tetragonal Ba2TiNbO6 in P4/mmm by r2SCAN+rVV10 (remark: doubtful: it includes the strain energy of another functional's geometry) → formation energy -3.34 eV per atom
VGe2 in P6222 by GGA-PBEsol → formation energy -0.27 eV per atom
tetragonal MgHg2Be2Te5 in I-4m2 by HSE → formation energy -0.45 eV per atom
orthorhombic C2Cl4N3Bi in Cmcm by r2SCAN+D3(BJ) → formation energy 0.03 eV per atom
monoclinic Au6In2Ag in C2/m by SG4 (remark: doubtful: it includes the strain energy of another functional's geometry) → formation energy -0.11 eV per atom
tetragonal NbCo3Si2 in P4/mmm by GGA-PBEsol → formation energy -0.54 eV per atom
monoclinic C6H7NTe3 in P2_1/m by rVV10 → formation energy 0.16 eV per atom
orthorhombic SrAuO2 in Cmmm by MS2 (remark: doubtful: it includes the strain energy of another functional's geometry) → formation energy -1.54 eV per atom
orthorhombic V11Mo in Immm by PET-MAD-S 1.6 (machine-learned potential) → formation energy -0.04 eV per atom
tetragonal Ga5As2Sb3 in I-4m2 by r2SCAN-L (remark: doubtful: it includes the strain energy of another functional's geometry) → formation energy -0.27 eV per atom
orthorhombic Ag2SbOF5 in Imm2 by SevenNet-0+D3(BJ) (machine-learned potential) → formation energy -1.53 eV per atom
orthorhombic GeCl2F2 in Fdd2 by HSE06+D3(BJ) (remark: doubtful: it includes the strain energy of another functional's geometry) → formation energy -1.76 eV per atom
PdAu4Ag in F-43m by HSE (remark: doubtful: it includes the strain energy of another functional's geometry) → formation energy 0.08 eV per atom
trigonal Sb2Ga2SSe5 in P-3m1 by r2SCAN+D3(BJ) → formation energy -0.40 eV per atom
trigonal Ta3Nb2MoC6 in P3m1 by r²SCAN → formation energy -0.58 eV per atom
rhombohedral Li2ReS3 in R-3c by MACE-MPA-0 (machine-learned potential) → formation energy -0.70 eV per atom
tetragonal MoPd5Te in P4/mmm by TM (remark: doubtful: it includes the strain energy of another functional's geometry) → formation energy -0.05 eV per atom
BaPdIrSi2 in I-4m2 by SCAN (remark: doubtful: it includes the strain energy of another functional's geometry) → formation energy -0.77 eV per atom
trigonal CsRbZn2SbP in P-3m1 by PET-OMat-S (machine-learned potential) → formation energy -0.34 eV per atom
orthorhombic Ag2InAsS4 in Aem2 by AM05 (remark: doubtful: it includes the strain energy of another functional's geometry) → formation energy -0.16 eV per atom
monoclinic C2H6Cu in P2_1/c by r2SCAN+D3(BJ) → formation energy 0.13 eV per atom
tetragonal HfMnGa in I4mm by GGA-PBEsol → formation energy -0.24 eV per atom
tetragonal TaMnPtRh in I-4m2 by LDA (remark: doubtful: it includes the strain energy of another functional's geometry) → formation energy -0.44 eV per atom
orthorhombic Rh7Pt in Fmm2 by GGA-PBEsol → formation energy 0.04 eV per atom